We ran rSCAN on tetragonal intermetallic TiCo in P4/nmm and found that its net magnetization is 0.67 μB per atom. We ran PBE on a sheet of C (-1.5% biaxial strain in its plane) (remark: doubtful) and found that its work function φ is 4.22 eV. When hexagonal AlBN2 in P-6m2 is calculated with r2SCAN+rVV10, the computed band gap E_g is 2.92 eV. We ran PBE on rhombohedral In3AlO6 (indium aluminum oxide) in R3 (under biaxial strain of +1.2% in the (10-10) plane) and found that its effective mass of electrons is 0.19 mₑ. We ran PET-OMat-S (machine-learned potential) on hexagonal ZrHfN2 (zirconium hafnium nitride) in P-6m2 and found that its ΔE_f is -1.77 eV/atom. We ran revPBE+D3(BJ) on InGaN2 in P3m1 and found that its harmonic mean of the directional hole effective masses is 0.179 mₑ. When monoclinic intermetallic IrCu2Al6 in P2/m (under 12 GPa) is calculated with r2SCAN, the largest Al–ligand distance in the first coordination shell is 2.899 Å and the volume strain ε_V is -8.234 %. When monoclinic KLiNb2O6 (potassium lithium niobium oxide) in C2 (under biaxial strain of +2.4% in the (001) plane) is calculated with r2SCAN, the cell volume per atom is 14.5 Å³/atom.